DFT results

Compound	Space group	System	Method	Remark	Step-step repulsion coefficient A (in an energy per length of A/w² for terraces of width w) [meV Å]
copper (Cu)	Fm3̄m	step edge parallel to [11̄2] between (110) terraces, unreconstructed, one layer high	DFT-PBEsol	not checked against measurements; not resolved from the numerical error	-18